Computed values

crystal & symmetry & theory & result \\
\hline
MgGaSiN$_{3}$ & #9 & DFT (r2SCAN) & ε$_{s}$ 9 \\
BaSr4Ti8Sn3O24 & Pmmm & DFT (r2SCAN) & mean atomic volume 12 Å³ per atom \\